Calculated properties

We ran r2SCAN on W_Ti in delta′-dititanium nitride (site fraction 1/20) and found that its DOS within ~0.4 eV of EF is 0.481 states/eV per atom.
We ran BLYP on AuBiAs [P213, no. 198] and found that its calculated band gap Eg is 0.00 eV.
We ran r2SCAN on the (001) surface of BaTeSe2 [C2/c] (10.8 Å film) and found that its electron affinity is 3.89 eV.
When Te substituting for P in K3InP2 [C2/c] (1 in 8) is calculated with HSE06 (remark: doubtful), the total spin magnetic moment of the cell is 0.500 μ_B and the maximum local spin moment is 0.052 μ_B.
We ran PBEsol on CoPt4 [I4/m] (remark: without LO-TO splitting) and found that its highest-frequency Γ mode without LO–TO splitting is 187 1/cm.
When the (010) surface of Y6GaTe5 [C2/m, no. 12] (film thickness 19.2 Å) is calculated with LDA, the calculated band gap Eg is 0.00 eV.
We ran GW (G0W0 from r2SCAN) on neutral Sb_P (site 1 of 3) in In4P3Sb [P1, no. 1] (32 atoms/cell) and found that its calculated largest energy gap near the Fermi level is 0.493 eV and its calculated energy gap between occupied and unoccupied states is 0.493 eV.
When neutral V_Al in TiAlN2 [I-42d, no. 122] (32 atoms/cell) is calculated with rMS-RPBEl, the DOS within ~0.4 eV of EF is 0.398 states/eV per atom.
When Ti_Sc in Sc3RuGa3Ge2 [P31m, no. 157] (site fraction 1/9) is calculated with HSE06, the ΔE_sub is 1.03 eV.
When Al_Ga in Au2GaSn2 [Cmc21, no. 36] (site fraction 1/6) is calculated with r2SCAN, the cell parameter a is 4.293 angstrom, the b-axis lattice constant is 13.06 angstrom, the lattice constant c is 8.572 angstrom, the ⟨d⟩ from the doped site to its 5 NNs is 2.642 angstrom and the relative change in volume per atom is -0.117 %.
We ran HSE12 on In_Si in diiron silicide [P-3m1, no. 164] (site fraction 1/12) and found that its DOS within ~0.4 eV of EF is 0.265 states/eV per atom, its electron spin polarization in an energy window around EF is -44.02 %, its total spin magnetic moment of the cell is 60.29 μ_B and its maximum local spin moment is 3.097 μ_B.
When the (100) surface of β-bismuth iron oxide [Pnma, no. 62] (film thickness 11.1 Å) is calculated with PBEsol (remark: not the ground state; doubtful), the E_surf is 0.65 J m⁻².